Simulation summary

HSE06-D3(BJ)//r2SCAN+rVV10 with a ωB97M-V cluster correction gives the reaction O-H* + SiCl4 → O-SiCl3* + HCl (first ligand exchange) on Si(100)-(2×1) with one Si–OH and one Si–H on every dimer (same-side OH ordering along the row) (in-plane supercell area of 1.18 nm²) (remark: r2SCAN+rVV10 missed its lab check on barriers) an activation barrier (from the adsorbed state) of 0.58 eV, a transition-state energy (relative to the separated reactants) of 0.16 eV, a reverse barrier (from the adsorbed products) of 1.02 eV and an overall barrier (largest rise from any state to a later one, desorption included) of 0.58 eV.
rev-vdW-DF2 on r2SCAN+rVV10 geometries predicts that the reaction Si-O + H2O → Si-OH + H-O of one molecule with one Si-O bond in compacted SiO2 glass (via the lowest-energy TS located among the bonds studied) (remark: barely checked against measurements; the glass is a bond-switching model; probably about 0.2 eV too low, to judge by coupled cluster on molecules) has an activation barrier (from the molecule's lowest state beside the bond) of 0.49 eV.
ωB97M-V//r2SCAN+rVV10 predicts that the reaction N-MoF5* + NH3 + NH3 → N-MoF4(NH2)* + NH3·HF (co-reactant's ligand exchange; following N-H* + MoF6 → N-MoF5* + HF; the grafted Mo is bonded to one N of the surface; one surface proton has also moved) on β-Si3N4(0001) with 6.0 surface NH2 and 6.0 surface NH species per square nanometre (A = 1.50 nm² per surface cell) (remark: r2SCAN+rVV10 missed its lab check on barriers; the relay never takes the proton) has an activation barrier (from the adsorbed state) of 0.73 eV, a transition-state energy (relative to the separated reactants) of -0.28 eV and a reverse barrier (from an intermediate) of 0.54 eV.
r2SCAN+rVV10 predicts that the reaction O-H* + Hf(MeCp)2Me(OMe) → O-Hf(MeCp)Me(OMe)* + MeCpH (first ligand exchange) on monoclinic HfO2(-111) ALD starting surface with 2.3 terminal hydroxyls and 2.3 bridging hydroxyls (OH) per nm² (A = 1.31 nm² per surface cell) (remark: this method missed its lab check on barriers; a higher saddle may lie on the way; crowded by its periodic images) has an activation barrier (from the adsorbed state) of 1.24 eV, a transition-state energy (relative to the separated reactants) of -0.35 eV, a reverse barrier (from the adsorbed products) of 1.91 eV and an overall barrier (largest rise from any state to a later one, desorption included) of 1.24 eV.
HSE06-D3(BJ)//r2SCAN+rVV10 gives the reaction GeH4(g) → GeH3* + H* (dissociative adsorption; GeH3 goes to the Ge rest atom and H to the Ge adatom) at an adatom and the nearest rest atom (bare Ge and bare Ge) on bare Ge(111)-(2×2) surface with adatoms (A = 1.66 nm² per surface cell) (remark: r2SCAN+rVV10 missed its lab check on barriers) an activation barrier (from the adsorbed state) of 0.84 eV, a transition-state energy (relative to the separated reactants) of 0.45 eV, a reverse barrier of 1.69 eV and an overall barrier (largest rise from any state to a later one) of 0.84 eV.
rev-vdW-DF2//r2SCAN+rVV10 gives the reaction H* + H* → H2(g) (recombinative desorption) at two top atoms that surface each other across a trough (Ge-H and Ge-H) on H-terminated Si(110) (A = 1.25 nm² per surface cell) (remark: r2SCAN+rVV10 missed its lab check on barriers) an activation barrier of 1.69 eV and a reverse barrier (from the adsorbed products) of 0.12 eV.
RPBE//r2SCAN+rVV10 gives the reaction O-H* + Ru(EtCp)2 → O-Ru(EtCp)* + EtCpH (Ru(EtCp)2 = bis(ethylcyclopentadienyl)ruthenium) on TiN(111) with θ(O) = 1 at the next N sites and θ(H) = 1/3 on top of the O (A = 0.93 nm² per cell) (remark: r2SCAN+rVV10 missed its lab check on barriers; a higher saddle may lie on the way; crowded by its periodic images; the path was followed in a higher electronic state; the saddle covers only part of the step) an activation barrier (from the adsorbed state) of 2.42 eV and a transition-state energy (relative to the separated reactants) of 2.69 eV.
rev-vdW-DF2//r2SCAN+rVV10 predicts that the reaction O-H* + MoOCl4 → O-MoCl4(OH)* on OH-terminated amorphous Ta2O5 (4.7 OH nm⁻²) (A = 1.27 nm² per cell) (remark: r2SCAN+rVV10 missed its lab check on barriers; includes a surface proton's move; one patch of a glass that a learned potential made; the slab has a lower form) has an activation barrier (from the adsorbed state) of 0.74 eV.
optB88-vdW//r2SCAN+rVV10 predicts that the reaction MoOCl4 → MoOCl3* + Cl* on fluorine-functionalized amorphous Al2O3 at a coverage of 7.2 F/nm² (A = 1.11 nm² per cell) (remark: r2SCAN+rVV10 missed its lab check on barriers; includes a rearrangement of the surface; one patch of a glass that a learned potential made; the slab has a lower form) has an activation barrier (from the adsorbed state) of 0.60 eV.